Formula; Space group; System; Method; Result
tungsten disilicide; -; step running along the [1-11] direction on the (110) facet, C11b structure, unreconstructed, one layer high, from the vicinal (2 1 -1) surface with terraces 5.9 Å wide, lowest-energy edge termination in PBEsol at midway chemical potentials, whose least coordinated atom is Si with 5 neighbours, stoichiometric, mean over the Si atoms with 8 neighbours within 3.13 Å; DFT-PBEsol; "outward displacement from the bulk site (normal to the vicinal surface) 0.00 Å; mean change in its bond lengths from the bulk -0.6 %"
silver; Fm-3m; step running along the [001] direction on the (110) facet, Ag atom coordinated by 6 atoms within 3.44 Å, non-reconstructed (650) vicinal with single-height steps separating terraces of width 15.8 Å; DFT-PBEsol; "outward displacement from the bulk site (normal to the vicinal surface) -0.18 Å; mean change in its bond lengths from the bulk -2.4 %; centre of its occupied d states (relative to the Fermi level) -4.00 eV"
copper; Fm-3m; step running along the [011] direction on the (100) facet, Cu atom coordinated by 7 atoms within 3.03 Å, non-reconstructed (7 -1 1) vicinal with single-height steps separating terraces of width 8.8 Å; DFT-PBEsol; "outward displacement from the bulk site (normal to the vicinal surface) -0.13 Å; mean change in its bond lengths from the bulk -1.9 %; centre of its occupied d states (relative to the Fermi level) -2.42 eV"
cobalt disilicide; -; non-close-packed step running along [11-2] on the (111) surface, CaF₂ structure, non-reconstructed, from vicinal (132) with monolayer steps separated by 7.5 Å terraces, complete Si–Co–Si sandwich on top, step-edge termination with the third lowest PBEsol energy midway between the Si-rich and Co-rich limits, fewest neighbors on Co (4), 1 fewer Si per edge repeat than bulk and terraces account for, evaluated for the Co having 6 neighbors out to 2.76 Å; DFT-PBEsol; "outward displacement from the bulk site (normal to the vicinal surface) -0.03 Å; mean change in its bond lengths from the bulk -0.8 %; centre of its occupied d states (relative to the Fermi level) -2.00 eV"